Ag2Ba2PAs (space group P-6m2, no. 187)
functional: SevenNet-0 (machine-learned potential)
volume: 27.8 Å³ per atom

Bi2Te2Se, ultrathin sheet, under an in-plane biaxial strain of -0.75%
functional: r2SCAN meta-GGA
electron affinity: 4.42 eV

ZnSe (space group P63mc), on the lattice of ZnS
functional: HSE06+D3(BJ)-ATM
calculated band gap: 3.01 eV
experiment: unstrained ZnSe (F-43m): band gap = 2.58 eV (298 K, direct)

CrMoCN (space group P-6m2), at 8 GPa
functional: DFT (PBEsol)
density of states within about 0.2 eV of the Fermi level: 0.359 states/eV per atom

InGaSSe (space group R3m)
functional: PBE+D3
calculated band gap: 0.57 eV

AlGaN2 (space group P3m1, no. 156), P3m1 chemical order, 33% hetero-pairs
functional: PET-OMat-S (machine-learned potential)
formation energy: -0.99 eV per atom

TiHfCa3O7 (space group I4mm, no. 107)
functional: DFT (PBEsol)
mean electron effective mass: 0.65 electron masses

wurtzite magnesium oxide (space group P63mc, no. 186), ε_biax = +2% in the (11-20) plane
functional: DFT-LDA
hole mass (harmonic mean over directions): 0.960 m_e

orthorhombic tridymite (SiO2) (space group C2221)
functional: PBE+D3(BJ)
formation energy: -2.74 eV per atom
experiment: SiO2 (alpha, P3121): formation enthalpy = -910.94 kJ/mol (298 K)

HfMn4Al8 (space group I4/mmm), +2.25% shear strain between [110] and [001]
functional: DFT (PBE)
calculated band gap: 0.00 eV

niobium diselenide, ultrathin sheet
functional: r2SCAN meta-GGA
work function: 5.64 eV

PtNi2TeO6 (space group R3), -0.8% uniaxial strain along [11-20]
functional: MACE-MPA-0 (machine-learned potential)
volume: 11.8 Å³ per atom

Ni2LiP2O8 (space group P21/c, no. 14)
functional: PBE+U
volume: 10.8 Å³ per atom

Ga3ScO6 (space group Cm, no. 8)
functional: HSE06 hybrid DFT
calculated smallest direct gap: 4.573 eV

3R-tungsten disulfide
functional: HSE06@PBE
calculated smallest direct gap: 2.508 eV
experiment: smallest direct gap = 2.06 eV (3R, 77 K, A exciton transition energy, exciton binding not added)

NiCoGeSi (space group Pmc21, no. 26), -1.5% [100] uniaxial strain
functional: DFT (PBE)
lattice constant a: 3.223 Å
lattice constant b: 5.930 Å
lattice constant c: 5.324 Å
density: 7.125 g/cm³
mean distance to the nearest neighbour: 2.310 Å
shortest distance from Ni to its first shell of neighbours: 2.296 Å

MgLa6Al (space group P4/mmm), +3% uniaxial strain along [001], other dimensions held
functional: PW91
density of states within about 0.2 eV of the Fermi level: 1.348 states/eV per atom

HfSiO4 (space group I-4m2)
functional: DFT (PBE)
formation energy: -2.93 eV per atom
experiment: HfSiO4 (hafnon (zircon structure), I41/amd): formation enthalpy = -2050.6 kJ/mol (298 K, drop solution calorimetry)

wurtzite mercury sulfide, from an initial WZ structure
functional: HSE06 hybrid DFT
calculated band gap: 0.45 eV
experiment: HgS (red, P3121): band gap = 2.07 eV

InAl3N4 (space group Cm), +3% uniaxial strain along [010]
functional: AM05
calculated band gap: 2.32 eV

Al3PAs2 (space group P63mc, no. 186)
functional: DFT (PBEsol)
calculated band gap: 1.52 eV

TiTaNbRu3 (space group Amm2)
functional: PET-OMAD-S (machine-learned potential)
volume: 15.0 Å³ per atom

Co3RhRu4 (space group Pmm2, no. 25), ε_biax = -2% in the (001) plane
functional: DFT (PBEsol)
longest distance from Co to its first shell of neighbours: 2.673 Å
strain normal to the (001) plane: 1.556 %

AlP (space group Pa-3)
functional: DFT-LDA
hole mass (harmonic mean over directions): 0.290 m_e

GaScY2O6 (space group R3, no. 146)
functional: MACE-MPA-0 (machine-learned potential)
volume: 13.0 Å³ per atom

PtSn2VS8, ultrathin sheet, under an in-plane biaxial strain of -0.8%
functional: HSE06 hybrid DFT
largest spin moment on one atom: 1.056 μB

Ga4Sb3As (space group P3m1, no. 156)
functional: SCAN
density of states within about 0.2 eV of the Fermi level: 0.030 states/eV per atom

SiCl3 (space group C2/m), +4.5% shear strain between [010] and [100]
functional: rev-vdW-DF2
remark: without LO-TO splitting
highest zone-center phonon frequency: 597 cm⁻¹

Cu2Cs2Br3Cl3 (space group Fmm2, no. 42)
functional: PET-OMAD-S (machine-learned potential)
bulk modulus: 16 GPa

AlGaBiInSb4 (space group Aem2, no. 39)
functional: r2SCAN+rVV10
remark: doubtful: it includes the strain energy of another functional's geometry
energy relative to the I-4 order: -0.556 meV/atom

1T-hafnium diselenide (space group P-3m1, no. 164), strained +0.75% in shear between [11-20] and [0001]
functional: r2SCAN+rVV10
energy relative to the unstrained cell: 0.049 meV/atom
shear stress: 0.090 GPa

Au5As (space group R32, no. 155)
functional: DFT (PBEsol)
formation energy: 0.09 eV per atom